Crystal & Space group & System & Functional & Remark & Result \\
\hline
niobium molybdenum nitride (NbMoN) & P4/nmm & - & GGA-PBEsol & - & incompressibility 312 GPa \\
Cu$_{3}$AsTe$_{4}$ & I$\bar{4}$2m & +1% [100] uniaxial strain & HSE06 hybrid DFT & - & near-Fermi-level density of states (DOS, window half-width ≈ 0.2 eV) 0.140 states/eV per atom \\
Ti$_{5}$Ni$_{3}$ intermetallic & P4/mmm & - & EAM (force field) & - & V/N 15.1 Å³/atom \\
Hf2Te2Se5S3 & P1 & - & rVV10 & - & directionally averaged hole effective mass (harmonic mean) 0.180 m_0; arithmetic mean of the Voigt and Reuss shear moduli 21.01 GPa; modulus of elasticity (Hill average) 52.17 GPa; maximum zone-centre vibrational frequency of the computational cell 286.8 cm⁻¹; mixing enthalpy with respect to C2/m HfTeSe$_{4}$ and C2/m HfTeS$_{4}$ -4.361 meV atom⁻¹; Poisson's ratio ν$_{H}$ in the Hill approximation 0.242 \\
calcium aluminum oxide (CaAl$_{2}$O$_{4}$) & P2$_{1}$/m & -0.8% (001) biaxial strain & r2SCAN meta-GGA & - & strain energy E$_{s}$ 1.744 meV atom⁻¹; average in-plane stress (tensile positive) -3.422 GPa \\
BeCdSe2 & Pmc21 & - & GGA-PBEsol & - & static relative permittivity 9.8 \\
HfPt3B & Pm-3m & - & HSE06 hybrid DFT & - & V/N 15.2 Å³/atom \\
cadmium zinc sulfide (CdZn$_{2}$S$_{3}$) & P3m1 & - & GGA-PBEsol & - & lowest ω$_{opt}$(Γ) (< 0 if imaginary) 47.15 cm⁻¹; average κ$_{L}$ at 300 K 10.46 W/(m K); κ$_{L}$ perpendicular to c at 300 K 10.90 W/(m K); lattice thermal conductivity parallel to c (300 K) 9.581 W/(m K); mean κ$_{lat}$ of the monoisotopic crystal at T = 300 K 11.04 W/(m K) \\
Cu2MgGeS2Te2 & Fmm2 & - & r2SCAN meta-GGA & doubtful & average electron effective mass 0.42 m_0 \\
Cd$_{4}$RbP$_{2}$Sb & R$\bar{3}$m & - & r2SCAN+rVV10 & - & formation energy -0.26 eV/atom \\
HfZrRu2Sb2 & P-4m2 & +2.4% uniaxial strain along [110] & r2SCAN meta-GGA & - & length of lattice vector a 4.489 Å; cell length c 6.257 Å; theoretical density 9.427 g/cm³; average distance from each atom to its closest neighbor 2.733 Å; distance from hafnium to the closest atom in its first coordination shell 2.728 Å; longest Hf–neighbour distance in the first coordination sphere 2.728 Å \\
hafnium lead oxide (HfPbO$_{4}$) & I$\bar{4}$m2 & - & SevenNet-0 (machine-learned potential) & - & formation energy -2.17 eV/atom \\